Simulation summary

Pb3ZnSSe3 (space group Amm2)
functional: r2SCAN
hole mass (harmonic mean over directions): 0.436 m_e

GeSi6C (space group P3m1)
functional: r2SCAN
lowest optical phonon at the zone centre (negative if imaginary): 77.70 cm⁻¹